formula & case & theory & remark & result \\
\hline
β-phase Si$_{3}$N$_{4}$(0001) at coverages of 6.0 NH$_{2}$ nm⁻² and 6.0 NH nm⁻² & reaction N-Zr(C5H5)(NH2)2* + NH3 → N-Zr(NH2)3* + CpH (co-reactant's ligand exchange; following N-H* + ZrCp(NMe2)3 → N-Zr(C5H5)(NMe2)2* + HNMe2 and then N-Zr(C5H5)(NMe2)2* + NH3 → N-Zr(C5H5)(NH2)(NMe2)* + HNMe2 and then N-Zr(C5H5)(NH2)(NMe2)* + NH3 → N-Zr(C5H5)(NH2)2* + HNMe2; the grafted Zr is bonded to one NH of the surface), periodic cell with a 1.50 nm² cross section & rev-vdW-DF2//r²SCAN+rVV10 & not checked against measurements & adsorption energy prior to reaction (negative values indicate binding) -0.66 eV; overall reaction energy ΔE (isolated reactants → isolated products) 1.09 eV; ΔE$_{rxn}$ (separated reactants → separated products, best site found) 1.01 eV; reaction energy from isolated reactants to adsorbed products (before desorption) 0.82 eV; desorption energy E$_{des}$ of the gaseous product 0.27 eV \\
hydroxylated α-quartz SiO$_{2}$(0001) surface with a geminal silanol density of 9.7 OH/nm² & etch step (*O)2SiF2 + HF(g) → (*O)SiF3 + *OH (HF breaking the Si-O back bond, with a neighbouring group of the surface as the proton's relay), lateral cell area of 1.44 nm² & ωB97M-V//r²SCAN+rVV10 with a CCSD(T) cluster correction & not checked against measurements & pre-reaction adsorption energy, negative for a bound state -0.63 eV \\